Simulation summary

r²SCAN+rVV10 predicts that Y3Ir (#63) has an average DOS within approximately ±0.2 eV of the Fermi level of 1.033 states/eV per atom.

PBEsol gives CoNi (R-3m) (at 9 GPa) an average DOS within approximately ±0.2 eV of the Fermi level of 1.024 states/eV per atom, a ⟨vF⟩ of 3.575 10⁵ m/s, a spin polarisation near the Fermi level of -70.07 % and a maximum site-projected spin moment of 1.587 Bohr magnetons. Experimentally, CoNi (Fm-3m) at ambient pressure has an ordered moment of 1.8 μB (for Co, neutron diffraction).

HSE06 predicts that Zr2Ir2SnAl (#187) (in the Zr2Ir2GaAl lattice) has an average DOS within approximately ±0.2 eV of the Fermi level of 0.433 states/eV per atom.

BLYP predicts that SnCd2STe2 (#44) has an average DOS within approximately ±0.2 eV of the Fermi level of 0.194 states/eV per atom.